Calculated properties

V₆Sc₃C₈ (space group P-31m), Heᵢ by r2SCAN => binding energy of an extra helium atom to the host lattice -1.76 eV, ΔV_rel(He_i) 5.9 Å3, He-induced change in net cell magnetic moment (one atom added) 0.00 Bohr magnetons